| crystal | theory | remark | ΔH_diss(298 K) of the bond [kJ/mol] |
|---|---|---|---|
| gas-phase reaction Se(iPr)Cl → SeCl + iPr | CCSD(T)//PBE0-D3(BJ) | - | 258.2 |
| gas-phase reaction ZrF4(SMe2) → ZrF4 + Me2S | r2SCAN-D4//PBE0-D3(BJ) | not checked against measurements | 70.0 |